1. AlN (wurtzite), Zn content 4.17% and Ge content 4.17% of cation sites, relaxed lattice parameters and positions (zero stress), one Al$_{44}$Zn$_{2}$Ge$_{2}$N$_{48}$ SQS, no configurational averaging: r2SCAN+rVV10 average Bader charge of Ge 2.08 e